Within HSE06, a Sc–Y defect pair (Sc_Hf–Y_Hf) in baddeleyite-type HfO2 (charge -1, spin 1/2, about C1 symmetry, nucleus: O with 3 Hf at 2.04 to 2.18 Å, 2.7 Å from the atom with the most spin) (remark: this charge is never the stable one) is found to have a ¹⁷O principal hyperfine coupling constant (smallest in magnitude) of -1.19 MHz, a ¹⁷O principal hyperfine coupling constant (middle by magnitude) of -1.61 MHz, a principal component of A(¹⁷O) with the largest absolute value of -28.2 MHz and an A_iso^core(¹⁷O) of 7.46 MHz.

A Zn–H defect pair (Zn_Al–H_i) in alpha-Al2O3 (space group R-3c) (charge +2, spin 1, about C1 symmetry, nucleus: O with 3 Al at 1.88 to 2.00 Å, 2.72 Å from the atom with the most spin) was studied in HSE06, where its ¹⁷O principal hyperfine coupling constant (smallest in magnitude) equals 32.9 MHz, its ¹⁷O principal hyperfine coupling constant (middle by magnitude) equals 33.5 MHz, its principal component of A(¹⁷O) with the largest absolute value equals -144 MHz and its A_iso^core(¹⁷O) equals 49.9 MHz.